compound	case	theory	remark	E_bind (> 0 if bound) relative to interstitial F 4.7 Å into amorphous HfO2, E_F at VBM (a-HfO2) [eV]	E_bind (> 0 if bound) relative to interstitial F 4.7 Å into amorphous HfO2, E_F at mid-gap (a-HfO2) [eV]
O vacancy with added F near the amorphous HfO2/amorphous SiO2 interface	distance from interface 1 into the amorphous HfO2: 2.7 Å	r²SCAN	one site in one model; includes a wider rearrangement of the stack; a lower structure may be missing; not checked against measurements	1.68	1.68